cubic Cu4LaPt (F-43m), Zn substitutional on Pt, sublattice concentration 1/4 | PBEsol | density of states within about 0.4 eV of the Fermi energy 0.454 states/eV per atom